First-principles data

initially bare Nb(110), after adsorbing 26.1 H per nm², 0.92 nm² cell by r2SCAN+rVV10 (remark: from a provisional projection) → baseline mean ICOHP per surviving Nb–Nb back bond, prior to modification, surface Nb that goes on to bond 1 added H -1.87 eV, final-state average ICOHP of the unbroken back bonds to Nb of surface Nb atoms having 1 added H neighbours -1.75 eV